DFT results

SevenNet-l3i5 (machine-learned potential) predicts that NiPd (No. 166) (-0.5% [11-20] uniaxial strain) has an energy relative to the unstrained cell of 0.170 meV/atom and a uniaxial stress, positive in tension of -0.823 GPa.

PET-OMat-S (machine-learned potential) gives Ni2PtCoSi4 (No. 6) (-1% isotropic strain within the (010) plane) an energy relative to the unstrained cell of 1.076 meV/atom and a mean in-plane stress, positive in tension of -1.271 GPa.